Calculated properties

crystal; method; remark; result
POF₃* → PF₃* + O* on Mo(110); RPBE//rev-vdW-DF2; -; "reaction barrier measured from the adsorbed reactant 0.01 eV; E_a,app (from the gas-phase reactant) -0.70 eV"
cyclo[C(CH₂)CHCHCHCH]* → cyclo[C(CH₂)CCHCHCH]* + H* on the Sc/Si-terminated ScSi(010) surface (axes c < a < b); rev-vdW-DF2; this method missed its lab check; "reaction barrier measured from the adsorbed reactant 1.55 eV; E_a,app (from the gas-phase reactant) -1.57 eV"
Nb(CH₃)₂* dissociation to Nb(CH₃)* + CH₃* on NbSi₂(101̄2)-Si; RPBE//rev-vdW-DF2; "a bond is so stretched that an adsorbate may be little more than its pieces; the top lies below the separated reactants or products"; reaction barrier measured from the adsorbed reactant -0.06 eV
SiHCl* → SiH* + Cl* on Ru(0001); r2SCAN+rVV10//rev-vdW-DF2; "the same calculation in rev-vdW-DF2 missed its lab check; the barrier may be far too high, as the path may not begin at the reactant's lowest pose"; reaction barrier measured from the adsorbed reactant 0.36 eV